Calculated properties

With r2SCAN meta-GGA, we obtain for Fe<sub>2</sub>RhAl<sub>4</sub> (space group P2/m) an elastic constant C<sub>46</sub> of 3.6 GPa.
With r2SCAN meta-GGA, we obtain for Er<sub>2</sub>CoAl<sub>3</sub> (space group P6<sub>3</sub>/mmc) (remark: 4f moments left out) a d ln M/d ln V of 2.77 and a bulk modulus B of 91.9 GPa.
Calculations on La<sub>3</sub>CuAu<sub>3</sub> (space group Imm2) with r2SCAN meta-GGA yield an unscreened free-electron (Drude) plasma energy of 3.21 eV, a minimum Drude plasma frequency over polarization directions of 2.71 eV, a lowest plasmon excitation energy of 11.62 eV, a −Re(ε)/Im(ε) at a wavelength of 633 nm of 0.70, a solar absorptance α<sub>s</sub> (opaque) of 38 % and a visible light transmittance of a 10 nm film of 41 %.
With r²SCAN+rVV10, we obtain for C6H7ClN2O3 (space group P21/c) a n(C 2p) per atom summed over filled states of 2.6, a mean energy of the filled carbon 2p states measured from the valence band edge of -5.53 eV, a n(H 1s) per atom summed over filled states of 0.6, a mean energy of the filled hydrogen 1s states measured from the valence band edge of -5.90 eV, a n(O 2p) per atom summed over filled states of 4.2 and a mean energy of the filled oxygen 2p states measured from the valence band edge of -4.07 eV.
Calculations on Mg8AuGa2 (space group Immm) with r2SCAN meta-GGA yield an unscreened plasma frequency of 4.97 eV, a root-mean-square Fermi velocity of 8.11 ×10⁵ m/s, a resistivity–mean free path product (ρλ) of 17.2 ×10⁻¹⁶ Ω m², a lowest free-carrier plasma energy of 4.85 eV, a largest intraband plasma frequency of 5.10 eV and a ρλ along the most favorable axis of 16.7 ×10⁻¹⁶ Ω m².
With r²SCAN+rVV10, we obtain for Li<sub>3</sub>VS<sub>4</sub> (space group P-43m) a conduction-band effective mass of 2.60 mₑ.
With r2SCAN meta-GGA, we obtain for MgIr (space group C2/m) an unscreened free-electron (Drude) plasma energy of 4.08 eV, a minimum Drude plasma frequency over polarization directions of 3.41 eV, a lowest plasmon excitation energy of 13.29 eV, a solar absorptance α<sub>s</sub> (opaque) of 47 %, a visible light transmittance of a 10 nm film of 16 % and a spectral extent of optical hyperbolicity of 0.00 eV.
With r²SCAN+rVV10, we obtain for Y<sub>3</sub>Bi<sub>2</sub>Se (space group Immm) a nearest-neighbour Y–Se distance of 2.97 Å and a nearest-neighbour Y–Bi distance of 3.07 Å.
With r²SCAN+rVV10, we obtain for Cs<sub>2</sub>NbSCl<sub>5</sub> (space group I4mm) a nearest-neighbour Nb–S distance of 2.19 Å, a nearest-neighbour Nb–Cl distance of 2.42 Å and a nearest-neighbour Cs–S distance of 3.59 Å.
With r2SCAN meta-GGA, we obtain for SrRh<sub>3</sub>BAs (space group Cmcm) a density of states at the Fermi energy of 0.33 per eV per atom.
With r2SCAN meta-GGA, we obtain for BaLaB12 (space group P4/mmm) an unscreened free-electron (Drude) plasma energy of 4.12 eV, a minimum Drude plasma frequency over polarization directions of 3.64 eV, a lowest plasmon excitation energy of 1.43 eV, an extent of the optically clear region above the plasmon energy of 0.63 eV, a solar absorptance α<sub>s</sub> (opaque) of 60 % and a visible light transmittance of a 10 nm film of 67 %.
With r2SCAN meta-GGA, we obtain for ZnAl<sub>7</sub> (space group Fm-3m) an unscreened free-electron (Drude) plasma energy of 10.15 eV, a lowest plasmon excitation energy of 15.88 eV, a −Re(ε)/Im(ε) at a wavelength of 633 nm of 1.2, a solar absorptance α<sub>s</sub> (opaque) of 11 %, a visible light transmittance of a 10 nm film of 7 % and a mean ε2 over 800–2500 nm (interband only, no Drude term) of 59.
Calculations on Y2AsSe (space group I41/amd) with r2SCAN meta-GGA yield a wavelength of the reflectance dip of 680 nm and a reflectance at the dip of 4 %.
Calculations on Gd<sub>2</sub>NCl<sub>3</sub> (space group Pbcn) with r2SCAN meta-GGA yield an E<sub>f</sub> of -2.42 eV per atom.
Calculations on Cu<sub>2</sub>As<sub>2</sub>O<sub>7</sub> (space group C2/m) with r²SCAN+U yield a n(O 2p) per atom summed over filled states of 5.0 and a mean energy of the filled oxygen 2p states measured from the valence band edge of -3.19 eV.
With HSE06 hybrid DFT, we obtain for K<sub>2</sub>NdPmS<sub>4</sub> (space group P2/m) (remark: 4f levels left out) a calculated band gap E<sub>g</sub> of 3.12 eV.
With r²SCAN+U, we obtain for gamagarite (Ba<sub>2</sub>FeV<sub>2</sub>O<sub>8</sub>(OH)) an elastic constant C<sub>46</sub> of 1.8 GPa.
Calculations on KPbBiCl<sub>6</sub> (space group P-31c) with r²SCAN shifted to the HSE06 gap + SOC yield a n<sub>o</sub>(589 nm) of 2.03 and a refractive index at 589 nm for light polarized along c of 1.98.
With r2SCAN meta-GGA, we obtain for Pb<sub>4</sub>Pt<sub>2</sub>Sb<sub>2</sub>O<sub>13</sub> (space group Imm2) an effective hole mass parallel to b of 0.98 mₑ, a hole mass parallel to the c-axis of 1.1 mₑ and a hole effective mass along the a axis of 1.3 mₑ.
Calculations on PdAuF<sub>6</sub> (space group P-1) with r2SCAN meta-GGA yield a calculated slope of the minimum direct gap vs. ln(V/V<sub>0</sub>) of 0.02 eV and a d ln M/d ln V of 0.09.
Calculations on ZrNb<sub>3</sub>O<sub>6</sub> (space group R-3) with r2SCAN meta-GGA yield a G of 65.3 GPa, an E of 171 GPa, a Poisson coefficient of 0.31, a mass density of 5.50 g/cc, a bulk modulus B of 147 GPa and a universal anisotropy index A^U of 0.82.
With r2SCAN meta-GGA, we obtain for Ce3FeInS7 (space group P63) a separation of the two highest valence bands in the VBM spin channel of 0.00 eV and an energy distance to the opposite-spin VBM of 0.05 eV.
Calculations on MgCoO<sub>3</sub> (space group P-1) with r²SCAN+U yield a hole effective mass at 15° from the normal to the bc plane of 1.9 mₑ, an effective mass of holes at 20° to the ac-plane normal of 3.7 mₑ and a valence-band hole effective mass at an angle of 5° to c of 8.3 mₑ.
With r2SCAN meta-GGA, we obtain for ScMg<sub>14</sub>Ag (space group P4/mmm) a spectral extent of optical hyperbolicity of 0.00 eV and a mean ε2 over 800–2500 nm (interband only, no Drude term) of 80.